Calculated properties

Mo [Im-3m], Li on Mo's site at the top of the slip by 1/2[1-11] on (110) by RPBE on r2SCAN geometries (remark: not checked against measurements) => segregation energy at the site closest to the fault plane (negative = bound) -0.397 eV
Rh [Fm-3m], Cu on Rh's site at the coherent twin boundary on (111) by PBEsol on r2SCAN geometries (remark: not checked against measurements) => segregation energy at the site closest to the fault plane (negative = bound) -0.082 eV
cubic SiC [F-43m, cubic], substitutional Al on the Si site at the (111) extrinsic stacking fault, defect charge of -1 by HSE06 on r2SCAN geometries (remark: not checked against measurements) => dopant segregation energy at the site closest to the fault plane, taken from the side of the polar fault with the lower dopant energy, negative values meaning segregation is favored 0.051 eV, minimum segregation energy over sites near the planar fault, for the side of the polar fault on which the defect has the lower energy, negative if bound to the fault -0.022 eV
cubic Ir [Fm-3m, cubic], Cu substituting for Ir at the (111) coherent twin boundary by r2SCAN (remark: not checked against measurements) => segregation energy at the site closest to the fault plane (negative = bound) -0.182 eV
cubic ScAl3 [Pm-3m, cubic], W substituting for Al at the (111) superlattice intrinsic stacking fault (SISF), R = 1/3[-1-12] by RPBE on r2SCAN geometries (remark: not checked against measurements) => segregation energy at the site closest to the fault plane (negative = bound) -0.195 eV
hexagonal GaN [P63mc, hexagonal], Se substituting for N at the I1 intrinsic stacking fault on (0001), defect charge of +1 by HSE06 on r2SCAN geometries (remark: not checked against measurements) => dopant segregation energy at the site closest to the fault plane, taken from the side of the polar fault with the lower dopant energy, negative values meaning segregation is favored 0.004 eV, minimum segregation energy over sites near the planar fault, for the side of the polar fault on which the defect has the lower energy, negative if bound to the fault -0.037 eV
cubic W [Im-3m, cubic], iron on the tungsten sublattice at the γus configuration for (112) slip by 1/2[11-1] by r2SCAN (remark: not checked against measurements) => segregation energy at the site closest to the fault plane (negative = bound) -0.598 eV
cubic GaAs [F-43m, cubic], arsenic replacing gallium at the intrinsic stacking fault on the (111) plane, defect charge of 0 by PBEsol on rescaled r2SCAN geometries (VASP) (remark: not checked against measurements) => segregation energy at the site closest to the fault plane (negative = bound) -0.177 eV
hexagonal Ti [P63/mmc, hexagonal], substitutional Si solute on the Ti site at the (0001) deformation fault (I2) by r2SCAN (remark: not checked against measurements; this method probably overstates the magnetism) => segregation energy at the site closest to the fault plane (negative = bound) -0.274 eV
hexagonal Ru [P63/mmc, hexagonal], Ta substituting for Ru at the (10-11) coherent twin boundary by PBEsol on r2SCAN geometries (remark: not checked against measurements; the reference site may not be converged) => ΔE_seg (smaller-volume site in the fault plane, negative = segregation favored) 0.210 eV, segregation energy at the lowest-energy site near the fault (negative = bound) -0.389 eV
cubic Al [Fm-3m, cubic], gallium on the aluminum sublattice at the γus configuration for (111) slip by 1/6[11-2] by PBEsol on r2SCAN geometries (remark: not checked against measurements) => segregation energy at the site closest to the fault plane (negative = bound) -0.051 eV
cubic Ge [Fd-3m, cubic], lead replacing germanium at the intrinsic stacking fault on the (111) plane, defect charge of 0 by r2SCAN (VASP) (remark: not checked against measurements) => segregation energy at the site closest to the fault plane (negative = bound) -0.058 eV, Δγ per 1% of sites (dilute random solution estimate) -0.9 mJ/m²
cubic ZnSe [F-43m, cubic], chlorine replacing selenium at the intrinsic stacking fault on the (111) plane, defect charge of +1 by PBEsol on r2SCAN geometries (remark: not checked against measurements) => dopant segregation energy at the site closest to the fault plane, taken from the side of the polar fault with the lower dopant energy, negative values meaning segregation is favored -0.009 eV, minimum segregation energy over sites near the planar fault, for the side of the polar fault on which the defect has the lower energy, negative if bound to the fault -0.012 eV
cubic AlNi [Pm-3m, cubic], titanium on a nickel site at an antiphase domain boundary lying on (112), R = 1/2[11-1] by PBEsol on r2SCAN geometries (remark: not checked against measurements; may be too low, as whole planes slid; this method finds another magnetic state) => segregation energy at the site closest to the fault plane (negative = bound) -1.163 eV
hexagonal Si [P63/mmc, hexagonal], As_Si at the (0001) I3 (T2) stacking fault, defect charge of +1 by r2SCAN (VASP) (remark: not checked against measurements) => segregation energy at the site closest to the fault plane (negative = bound) -0.021 eV
I_W in WSi2(112) (tetragonal, Si-terminated, site depth 3.1 Å) by RPBE on rescaled rev-vdW-DF2 geometries (remark: the same calculation in rev-vdW-DF2 missed its lab check on pure metals; metastable, as a structure with a displaced host atom lies over 1 eV lower; reference state: metastable, as a structure with a displaced host atom lies lower) => segregation energy ΔE_seg referenced to a like site 5.1 Å beneath the surface (negative values favour this site) -1.20 eV
cubic Cu [Fm-3m, cubic], O in an interstitial site at the coherent twin boundary with (111) twin plane by PBEsol on r2SCAN geometries (remark: not checked against measurements) => segregation energy at the lowest-energy site in the fault (negative = bound) -0.142 eV
C_Co defect 0.9 Å beneath the Co/Si-terminated (100) surface of CoSi, C displaced from the lattice site after relaxation by BEEF-vdW on rescaled rev-vdW-DF2 geometries (remark: the same calculation in rev-vdW-DF2 missed its lab check on pure metals; reference state: run without spin, though it may be magnetic) => segregation energy ΔE_seg referenced to a like site 4.3 Å beneath the surface (negative values favour this site) -1.60 eV
AlP [F-43m], S on P's site at the intrinsic stacking fault on (111), charge +1 by r2SCAN (VASP) (remark: not checked against measurements; uncertain by about 0.005 eV from the potential step across the fault) => dopant segregation energy at the site closest to the fault plane, taken from the side of the polar fault with the lower dopant energy, negative values meaning segregation is favored 0.043 eV, minimum segregation energy over sites near the planar fault, for the side of the polar fault on which the defect has the lower energy, negative if bound to the fault 0.001 eV
cubic Ag [Fm-3m, cubic], selenium on the silver sublattice at the γus configuration for (111) slip by 1/6[11-2] by r2SCAN (remark: not checked against measurements) => segregation energy at the site closest to the fault plane (negative = bound) -0.089 eV, Δγ per 1% of sites (dilute random solution estimate) -3.5 mJ/m²
Ni-terminated δ-Ni2Si(100) with Ta substituted for one first-layer Ni atom, crystal axes b, a, c in order of increasing length by RPBE on rescaled rev-vdW-DF2 geometries (remark: the same calculation in rev-vdW-DF2 missed its lab check on pure metals; run without spin, though it may be magnetic; reference state: run without spin, though it may be magnetic) => segregation energy ΔE_seg referenced to a like site 4.4 Å beneath the surface (negative values favour this site) 0.62 eV
cubic AlSb [F-43m, cubic], thallium replacing aluminum at the intrinsic stacking fault on the (111) plane, defect charge of 0 by r2SCAN (VASP) (remark: not checked against measurements) => segregation energy at the site closest to the fault plane (negative = bound) -0.020 eV
ZnO [P63mc], As on O's site at the I1 stacking fault on (0001), charge -1 by r2SCAN (remark: not checked against measurements) => dopant segregation energy at the site closest to the fault plane, taken from the side of the polar fault with the lower dopant energy, negative values meaning segregation is favored -0.051 eV
cubic CdTe [F-43m, cubic], Ag substituting for Cd at the (111) coherent twin boundary, rotation twin, q = -1 by r2SCAN (remark: not checked against measurements) => dopant segregation energy at the site closest to the fault plane, taken from the side of the polar fault with the lower dopant energy, negative values meaning segregation is favored 0.008 eV, minimum segregation energy over sites near the planar fault, for the side of the polar fault on which the defect has the lower energy, negative if bound to the fault 0.000 eV